[HSE06 ΔSCF on r2SCAN+rVV10 geometries] (101) surface of α-cristobalite SiO2 with Si-CH3 groups at a coverage of 4.9 nm⁻², surface Si atom (bonded to 3 O, and to F of the adsorbate; 2.3 Å below the adsorbate-free surface's top heavy atom) beside reacted F2 (split into CH3F (with CH3 from the slab, with no bond to the surface) and F (on Si)), coverage 0.61 per nm² (remark: its lab check passed, but had no case like this; other products may be lower): Si 2p3/2 BE (vs. E_vac of the adsorbate-free surface, one-point calibration to experiment) = 108.20 eV, Si 2p3/2 chemical shift referenced to the substrate's own Si 2p3/2 line = 0.73 eV
[r2SCAN ΔSCF on r2SCAN+rVV10 geometries] H–Si(100)(2×1) with one Si–H bond per dimer atom, surface Si atom (bonded to H and 2 Si, and to F of the adsorbate; 0.1 Å above the adsorbate-free surface's top heavy atom; one of 2 alike) beside reacted XeF2 (split into Xe (with no bond to the surface) and 2 × F (on Si)), coverage 0.85 per nm² (remark: its lab check passed, but had no case like this; other products may be lower): Si 2p3/2 BE (vs. E_vac of the adsorbate-free surface, one-point calibration to experiment) = 105.23 eV, Si 2p3/2 chemical shift referenced to the substrate's own Si 2p3/2 line = 1.38 eV, initial-state contribution to the Si 2p3/2 core-level shift relative to the substrate peak = 0.65 eV, ΔBE_final(Si 2p3/2) vs. substrate peak = 0.73 eV